Calculated properties

compound; system; theory; remark; result
V_O–N pair near the amorphous Al2O3/β-Ga2O3(-201) heterointerface; 0.7 Å deep in a-Al2O3, measured from interface 2; hybrid DFT (HSE06); one site in one model; "net spin moment (charge state -1) 0.00 μB; length of the N atom's shortest bond, to Al (charge state -1) 1.899 Å; intrinsic atomic orbital (IAO) charge of the N atom (charge state -1) -1.01 e"
O vacancy with added NH near the interface of Al2O3 on GaN(0001); 0.8 Å deep in a-Al2O3 on Ga-face GaN (0001), interface 1; hybrid DFT (HSE06); one site in one model; net spin moment (charge state 0) 0.00 μB
(V_O + Cl) near the interface of amorphous SiO2 with overlying monoclinic HfO2(001); at a depth of 0.7 Å in monoclinic HfO2 from interface 1; hybrid DFT (HSE06); one site in one model; "net spin moment (charge state 0) 1 μB; length of the Cl atom's shortest bond, to Hf (charge state 0) 2.381 Å; intrinsic atomic orbital (IAO) charge of the Cl atom (charge state 0) -0.19 e; largest Hirshfeld spin of one atom, on Hf (charge state 0) 0.39 μB"
O vacancy with added 2 F near the interface of SiO2 on Si0.75Ge0.25(001) strained to Si; at a depth of 0.3 Å in the Si0.75Ge0.25 from interface 1; hybrid DFT (HSE06); one site in one model; "net spin moment (charge state +1) 1 μB; largest Hirshfeld spin of one atom, on Ge (charge state +1) 0.50 μB"